Simulation summary

- the aqueous oxidation of the Si-Ge bond of Si(GeH3)(OH)2-GeH3 (a cluster model of SiGe) by H2O2, 2 further explicit waters, etchant at 1 mol/L, multistep oxidation: ωB97M-V/C-PCM//B3LYP-D4 (remark: this method missed its lab check) Gibbs energy of the reactant complex relative to the separated reactants (25 °C) 18.0 kJ/mol, Gibbs energy of the first transition state relative to the separated reactants (Si-O forms and 2 H transfers, 25 °C) 100.7 kJ/mol, Gibbs energy of the intermediate relative to the separated reactants (adduct, 25 °C) 68.6 kJ/mol, Gibbs energy of the second transition state relative to the separated reactants (Ge-O forms, Si-Ge breaks, O-O breaks and H transfer, 25 °C) 83.6 kJ/mol, Gibbs energy of the product complex relative to the separated reactants (25 °C) -459.0 kJ/mol
- adsorbate-free MgO(100), ordered monolayer of the thiol C18H38S (R-SH → RS* + H*, R = octadecyl, H* on a surface anion), 3.25 × 10¹⁴ molecules/cm², 2 per cell: rev-vdW-DF2 (remark: this kind of calculation missed its lab check; such changes were mostly too negative; protons moved, so the layer isn't quite the equation's product) change in work function on coating (the step in the vacuum level, with no band bending) 0.57 eV
- the gas-phase dissociation NbCl5(py) → NbCl4(py) + Cl, py: pyridine: PBE0-D3(BJ)//ωB97X-D3(BJ) (remark: not checked against measurements) bond dissociation energy at 0 K 2.94 eV
- zincite (zinc(II) oxide), iridium atom occupying a zinc lattice site (Ir_Zn), charge +1, spin 1, about Cs symmetry, nucleus: O with 3 Zn at 1.96 to 2.04 Å and 1 Ir at 2.01 Å, 2.01 Å from the atom with the most spin, mean of 2 alike: PBEsol on HSE06 geometries isotropic ¹⁷O hyperfine coupling a -15.3 MHz, axial ¹⁷O hyperfine coupling b (A∥ = a + 2b) 5.86 MHz, net spin on the atom (in its Voronoi cell) 0.157 electrons
- solid Mo(C5H8N2)(CO)5 (C5H8N2 has SMILES Cn1[c-][n+](C)cc1), molecular crystal, space group Cc, 4 formula units per primitive cell, hypothetical packing copied from the Cr analogue: rev-vdW-DF2 density 1.799 g/cm³, lattice constant along the unique axis 10.318 Å, lowest optical phonon wavenumber at Γ 29 cm-1
- clean β-Si3N4(0001) slab, surface N atom (bonded to 2 Si, and to C of the adsorbate; 0.3 Å below the adsorbate-free surface's top heavy atom; one of 2 alike) beside reacted hexafluoroacetylacetone (enol) (split into C5HF6O2 (on N and Si) and H (on N)), adsorbed at a surface density of 0.67 × 10¹⁴ per cm²: r²SCAN on r²SCAN+rVV10 geometries (remark: the surface is metastable, as it has a lower form; other products may be lower) Bader charge of N (ground state) -1.88 e, Bader charge of N (with the core hole, counting its charge) -1.51 e
- Ta2N (P-31m), dissolved Cd, rich limits set by the pure elements or spontaneous vacancies, ignoring other compounds: r2SCAN (remark: this method missed its lab check) equilibrium activation energy of diffusion by Ta vacancies, from its most stable site (Ta-rich) 6.06 eV, equilibrium activation energy of diffusion by Ta vacancies, from its most stable site (N-rich) 4.52 eV
- amorphous In-Zn-O with In:Zn = 1:2, Zn atom (bonded to 4 O; 3.60 Å from the defect) at interstitial H (charge -1; as H on metal; nearest metals Zn at 1.8 Å, In at 2.0 Å, In at 2.1 Å, Zn at 2.9 Å and Zn at 2.9 Å): r2SCAN (remark: such values missed their lab check; a learned potential made the glass; usually not the lowest form at this charge; includes a lasting rearrangement of the glass) quadrupole coupling C_Q of ⁶⁷Zn 28.1 MHz, field-gradient asymmetry η 0.66
- sapphire (aluminum oxide), lanthanum atom occupying an aluminum lattice site neighboring a zirconium atom occupying an aluminum lattice site (La_Al–Zr_Al), charge +2, spin 1/2, about C1 symmetry, nucleus: Al with 6 O at 1.77 to 2.24 Å, 2.24 Å from the atom with the most spin: HSE06 (remark: the isotropic part lacks core polarization) principal ²⁷Al hyperfine value (smallest in size) -19.2 MHz, principal ²⁷Al hyperfine value (middle in size) -19.9 MHz, principal ²⁷Al hyperfine value (largest in size) -20.6 MHz
- a Si dangling bond (backed by two Si and one O) near the interface of HfSiO4 on Si(001), 0.7 Å into the Si from interface 1, the upper (001) face of Si against HfSiO4, total charge 0, reaction: Si-H + H′2 → Si-H′ + HH′: r²SCAN+rVV10 + transition-state theory with a kT/h prefactor (remark: one path at one site in one model; the same calculation in HSE06 missed its lab check) log10 of the zero-point-corrected forward rate per second (at 125 °C) -13.9, log10 of the zero-point-corrected forward rate per second (at 400 °C) -2.7
- a-InGaZnO4 surface at a coverage of 6.9 OH/nm², band of the bend of OH bonded to two Zn (the lower in wavenumber of 2 such; one mode per cell) at the reacting site after the step O-H* + Si(OEt)4 → O-Si(OEt)3* + EtOH, A_cell = 1.2 nm²: rev-vdW-DF2 (remark: such values missed their lab check in r2SCAN+rVV10; one small patch, and a learned potential made the glass; the product may have lower forms) harmonic wavenumber 835 cm-1
- stack of MoS2, WS2 and WS2 (bottom to top) in AbA BcB CaC stacking, stacking notation starts at the bottom, capitals mark anions, common in-plane lattice imposed on the layers: optB86b-vdW (remark: not checked against measurements; this method probably binds layers somewhat too strongly) interlayer binding energy (per interface) 24.98 meV/Å²
- amorphous In-Ga-Zn oxide (In:Ga:Zn = 5:1:6), O atom (bonded to 1 Ga and 2 Zn; 3.09 Å from the defect) at an O vacancy (charge +2; the missing O was bonded to 3 In and 1 Ga; nearest metals In at 2.4 Å, In at 2.5 Å, Ga at 2.6 Å, In at 2.8 Å and Zn at 3.4 Å): LAK on r²SCAN geometries (remark: such values missed their lab check; a learned potential made the glass) quadrupole coupling C_Q of ¹⁷O 4.95 MHz
- amorphous Ga-Zn-O with Ga:Zn = 1:1, metal with a share of the trapped electrons at interstitial H (charge -1; with two electrons trapped on metals): LAK ΔSCF on r²SCAN geometries (remark: not checked against measurements; a learned potential made the glass; without the cell's charged background, about 0.2 eV higher per unit of positive charge; some sites may ionize in a larger cell; most sites include a lasting rearrangement of the glass) core-level Zn 2p binding-energy shift (relative to its element's mean in the defect-free film, mean over the 5 sites where it's bonded to 2 O) 0.25 eV, core-level Zn 2p binding-energy shift (relative to its element's mean in the defect-free film, mean over the 22 sites where it's bonded to 3 O) -0.23 eV
- Rh(100) slab, initially bare, with N surface coverage of 3.5 atoms per square nanometre, A = 1.15 nm² per surface cell: r²SCAN+rVV10 (remark: its electronic state is in doubt) number of broken back bonds in the cell 0
- monoclinic zirconium dioxide (P21/c), iridium atom occupying a zirconium lattice site (Ir_Zr), q = 0, S = 1/2, approximately C1 symmetry: DD-PBE0 on HSE06 geometries net spin on all the Ir atoms 0.74 electrons, net spin on all the O atoms 0.24 electrons, net spin on all the Zr atoms 0.02 electrons
- gas-phase dissociative electron attachment e⁻ + ScCp2Br → ScCp2 + Br⁻: PBE0-D3(BJ)//ωB97X-D3(BJ) (remark: not checked against measurements) thermochemical threshold energy at 0 K 1.07 eV
- Ru(0001) with 0.25 ML of O in hcp hollows, (2×2), band of the skeletal bend at C bonded to three C, Pt and Ru (mixed with the rock of CH2 bonded to C and Ru; Pt-C stretch of CH3 bonded to Pt; the 2nd highest in wavenumber of 4 such; one mode per cell) at the reacting site after the step Pt(MeCp)Me3 → C9H15Pt* + H* (Pt(MeCp)Me3 dissociates at a C-H bond of the ring's methyl), A_cell = 1.0 nm²: r²SCAN+rVV10 (remark: such values missed their lab check in r2SCAN+rVV10; the product may have lower forms) harmonic wavenumber 585 cm-1
- amorphous In-Ga-O with In:Ga = 3:1, O atom (bonded to 4 In; 2.87 Å from the defect) at interstitial H (charge +1; as a hydroxyl; nearest metals In at 2.7 Å, In at 2.7 Å, In at 2.8 Å, In at 2.9 Å and In at 3.0 Å): HSE06 on r²SCAN geometries (remark: such values missed their lab check; a learned potential made the glass; includes a lasting rearrangement of the glass) quadrupole coupling C_Q of ¹⁷O -3.35 MHz
- diamond (carbon), substitutional tungsten atom (W_C), total magnetic moment 2 μB for q = 0 and 1 μB for q = -1: DD-r²SCAN transition level above valence band (0/-1) 4.49 eV, transition level below conduction band (0/-1) 1.10 eV
- HfSiO4 (I41/amd), B on Si's site next to Y on Hf's site, in its lowest form at each charge: HSE06 (remark: not checked against measurements) relaxation volume (charge 0) 5.7 Å³, slope of the formation energy with tensile biaxial strain in the (001) plane (charge 0) -89 meV/%, slope of the formation energy with tensile strain under uniaxial stress along [100] (charge 0, minimum over orientations) -78 meV/%, slope of the formation energy with tensile strain under uniaxial stress along [100] (charge 0, maximum over orientations) -7 meV/%
- atomic H adsorbed on Al/Ni-terminated NiAl(110) precovered with 7.5 I per nm², 0.94 nm² cell: RPBE//rev-vdW-DF2 (remark: the same calculation in rev-vdW-DF2 missed its lab check on clean surfaces) formation energy (against H2(g)) 0.19 eV, change in adsorption energy from the clean surface (positive if weaker) 0.36 eV
- ligand exchange Rh(hfac)(CO)2 + AlH(CH3)2 → RhH(CO)2 + Al(hfac)(CH3)2 in the gas phase, hfac: hexafluoroacetylacetonate: ωB97X-D3(BJ) reaction entropy at 298 K and 1 bar 13.1 J/(mol K), zero-point contribution to the reaction enthalpy 0.9 kJ/mol
- beta-gallium(III) oxide (C2/m), beryllium atom occupying a gallium lattice site neighboring a magnesium atom occupying a gallium lattice site (Be_Ga–Mg_Ga), charge -1, spin 1/2, on the Ga site with 4 O at a mean 1.84 Å and the Ga site with 6 O at a mean 2.00 Å, about C1 symmetry, nucleus: Be with 4 O at 1.63 to 1.73 Å, part of the defect, 1.73 Å from the atom with the most spin: HSE06 isotropic ⁹Be hyperfine coupling a 3.50 MHz, axial ⁹Be hyperfine coupling b (A∥ = a + 2b) -1.29 MHz, quadrupole coupling eQVzz/h of ⁹Be 0.76 MHz, field-gradient asymmetry η 0.29, net spin on the atom (in its Voronoi cell) -0.009 electrons, net s spin on the atom (in its PAW sphere) -0.003 electrons